At the r²SCAN ΔSCF on r²SCAN+rVV10 geometries level, an F atom (in C4F5; bonded to C; F-C 1.31 Å; one of 4 alike) of reacted hexafluorobutadiene (split into C4F5 (on Si) and F (on Si)) on Si(100)-(2×1), with one F on each dimer atom (coverage 0.85 per nm²) (remark: its lab check passed, but had no case like this; other products may be lower) shows a binding energy Eb of the fluorine 1s level with respect to the vacuum level of the surface without adsorbates (calibrated to one measured line) of 693.92 eV.

At the HSE06 ΔSCF on r²SCAN+rVV10 geometries level, an F atom (bonded to 3 La of the surface) of reacted HF (split into F (on La) and H (on O)) on bare h-La2O3(0001) (adsorbate coverage of 0.83 per nm²) (remark: its lab check passed, but had no case like this; other products may be lower; a little less sure, as it converged slowly) shows a binding energy Eb of the fluorine 1s level with respect to the vacuum level of the surface without adsorbates (calibrated to one measured line) of 687.92 eV.

According to r²SCAN ΔSCF on HSE06 geometries, an added F atom (bonded to 2 Zn at 2.07 to 2.13 Å with an angle of 142°; 4.1 Å into the amorphous InGaZnO4 from the interface) at C on O's site with added F (charge +5; 4.4 Å into the amorphous InGaZnO4 from the interface) in a stack of a-SiO2 on a-InGaZnO4 (model 2) (remark: atoms' shifts narrowly missed their lab check; one small model of the interface; includes a wider rearrangement of the stack; an unsure alignment; atoms move off their sites) has a F 1s core-level binding energy referenced to the a-InGaZnO4 VBM (calibrated against one experimental line) of 683.32 eV.

According to r²SCAN ΔSCF on r²SCAN+rVV10 geometries, an F atom (in a molecule with no bond to the surface; bonded to Xe; accepting an H bond from O; one of 2 alike) of intact adsorbed XeF2 on amorphous InGaZnO4 with 6.9 OH groups/nm² (adsorbate coverage of 0.86 per nm²) (remark: its lab check passed, but had no case like this; one small patch, and a learned potential made the glass; the surface is metastable, as it has a lower form; at best metastable, as a reacted form is lower; less sure, as electrons probably drifted into a level that the hole pulls down; a charge-transfer final state, so the main line may lie higher) has a binding energy Eb of the fluorine 1s level with respect to the vacuum level of the surface without adsorbates (calibrated to one measured line) of 690.03 eV.

According to HSE06 ΔSCF on r²SCAN+rVV10 geometries, a surface F atom (bonded to 2 Hf; 0.2 Å below the adsorbate-free surface's top heavy atom) beside intact adsorbed ZrCp(NMe2)3 on fluorinated monoclinic HfO2(-111) surface (18.3 F/nm²) (adsorbate coverage of 0.76 per nm²) (remark: its lab check passed, but had no case like this; the surface is metastable, as it has a lower form; partly dissociated, with a bond stretched by over 18%; a bond of the surface opens) has a binding energy Eb of the fluorine 1s level with respect to the vacuum level of the surface without adsorbates (calibrated to one measured line) of 692.62 eV.

At the HSE06 ΔSCF on r²SCAN+rVV10 geometries level, an F atom (in FXe; bonded to Xe) of reacted XeF2 (split into FXe (on O) and F (on In)) on bixbyite In2O3 exposing an adsorbate-free (111) plane (adsorbate coverage of 0.56 per nm²) (remark: its lab check passed, but had no case like this; other products may be lower; less sure, as electrons probably drifted into a level that the hole pulls down; a charge-transfer final state, so the main line may lie higher) shows a binding energy Eb of the fluorine 1s level with respect to the vacuum level of the surface without adsorbates (calibrated to one measured line) of 688.69 eV.

At the PBEsol ΔSCF on r²SCAN+rVV10 geometries level, an F atom (in F5Mo; bonded to Mo, and to Zn of the surface; F-Mo 2.09 Å, F-surface Zn 1.91 Å) of reacted MoF6 (split into F5MoO (with O from the slab, on Zn) and F (on Zn)) on fluorinated w-ZnO(10-10), 11.9 F nm⁻² (adsorbate coverage of 0.75 per nm²) (remark: its lab check passed, but had no case like this; the surface is metastable, as it has a lower form; other products may be lower) shows a binding energy Eb of the fluorine 1s level with respect to the vacuum level of the surface without adsorbates (calibrated to one measured line) of 691.26 eV.

According to r²SCAN ΔSCF on r²SCAN+rVV10 geometries, a surface F atom (bonded to Si, and to Al of the adsorbate; level with the adsorbate-free surface's top heavy atom) beside intact adsorbed AlCl3 on β-phase Si3N4(0001) with F and NH densities of 6.0 and 6.0 per nm² (adsorbate coverage of 0.67 per nm²) (remark: its lab check passed, but had no case like this) has a binding energy Eb of the fluorine 1s level with respect to the vacuum level of the surface without adsorbates (calibrated to one measured line) of 693.50 eV.

At the PBEsol ΔSCF on r²SCAN+rVV10 geometries level, an F atom (bonded to C, and to Mg of the surface; F-C 1.44 Å, F-surface Mg 2.22 Å; one of 2 alike) of intact adsorbed hexafluorobutadiene on MgO(100) (clean surface) (adsorbate coverage of 0.71 per nm²) (remark: its lab check passed, but had no case like this; at best metastable, as a reacted form is lower) shows a binding energy Eb of the fluorine 1s level with respect to the vacuum level of the surface without adsorbates (calibrated to one measured line) of 691.04 eV.

According to r²SCAN ΔSCF on r²SCAN+rVV10 geometries, an F atom (bonded to Al of the surface; one of 2 alike) of reacted XeF2 (split into Xe (on Al) and 2 × F (on Al)) on bare AlN(10-10) (coverage 1.08 per nm²) (remark: its lab check passed, but had no case like this; other products may be lower) has a binding energy Eb of the fluorine 1s level with respect to the vacuum level of the surface without adsorbates (calibrated to one measured line) of 689.07 eV.